Calculated properties

dissociation of adsorbed CH3CH2I into adsorbed CH2CH2I and H on Ir(111) at an EtCp precoverage of 1.9 nm⁻², periodic surface cell of 1.61 square nanometres by r2SCAN+rVV10//rev-vdW-DF2 (remark: the same calculation in rev-vdW-DF2 missed its lab check on clean surfaces' barriers; the clean surface's cell may differ in width; further bonds break past the saddle) → energy of the transition state less that on the clean surface, both relative to the gas 0.40 eV
reaction (CH3)2NNH2* → CH3N(CH2)NH2* + H* on Ru(0001) precovered with 1.3 DMBD per nm², 1.59 nm² cell, dmbd: 2,3-dimethylbutadiene by rev-vdW-DF2 (remark: this method missed its lab check on clean surfaces' barriers; the clean surface's cell may differ in width) → energy of the transition state less that on the clean surface, both relative to the gas 0.41 eV